Computed values

YScAg2 [No. 225]
functional: PET-OMat-S (machine-learned potential)
lowest optical phonon at the zone centre (negative if imaginary): 64.16 cm⁻¹

TiRu4Pt [No. 216]
functional: r²SCAN
lowest optical phonon at the zone centre (negative if imaginary): -106.7 cm⁻¹

SrOsIrSe6 [No. 149]
functional: HSE06
lowest optical phonon at the zone centre (negative if imaginary): -54.10 cm⁻¹

wolframite-type ScTaO4 [P2/c], -0.75% biaxial strain in the (010) plane
functional: r²SCAN
lowest optical phonon at the zone centre (negative if imaginary): 116.8 cm⁻¹

Mg2EuAs2 [No. 164], under biaxial strain of -1.5% in the (0001) plane, other dimensions fixed
functional: r²SCAN
lowest optical phonon at the zone centre (negative if imaginary): 103.0 cm⁻¹

BaAu2 [P6/mmm]
functional: r²SCAN
lowest optical phonon at the zone centre (negative if imaginary): 45.33 cm⁻¹

YFe2Ga2C [No. 123], (001) plane strained biaxially by +1.5%
functional: SOGGA
lowest optical phonon at the zone centre (negative if imaginary): 133.6 cm⁻¹

C54 titanium digermanide [No. 70], (001) plane strained biaxially by -1%
functional: r²SCAN
lowest optical phonon at the zone centre (negative if imaginary): 101.3 cm⁻¹